Calculated properties

formula; space group; theory; remark; E_form [eV atom⁻¹]; measured
Ti2VAl2 intermetallic; Amm2, orthorhombic; hybrid DFT (HSE06); doubtful: it includes the strain energy of another functional's geometry; -0.3; -
Mg2Ir3Sb; P-3m1; DFT (r2SCAN); -; -0.4; -
Ge2MnSe4; R-3m; hybrid DFT (HSE06); doubtful: it includes the strain energy of another functional's geometry; -0.4; -
InAl3Sb3As; P3m1, trigonal; DFT (r2SCAN); -; -0.3; -
scandium zirconium oxide (ScZr3O); Pm-3m, cubic; OFR2; -; -1.1; -
VTiCN; P4/nmm, tetragonal; MACE-MPA-0 (machine-learned potential); -; -1.1; -
zirconium titanium nitride (ZrTi2N3); R32, rhombohedral; MACE-MPA-0 (machine-learned potential); -; -1.7; -
Na2InScSeS3; Pm, monoclinic; r2SCAN+SOC; -; -1.5; -
potassium nickel bromide (K2NiBr5); I4mm, tetragonal; hybrid DFT (HSE06); -; -1.3; -
hafnium titanium sulfide (HfTiS4); Imma, orthorhombic; DFT (LDA); doubtful: it includes the strain energy of another functional's geometry; -1.6; -
Tl2BiOF5; I4mm, tetragonal; DFT-PBEsol; -; -1.6; -
tricalcium dibismuthide; R-3, rhombohedral; r2SCAN+D4; doubtful: it includes the strain energy of another functional's geometry; -1.0; Ca3Bi2 (phase not stated): formation enthalpy -126 kcal/mol (298 K)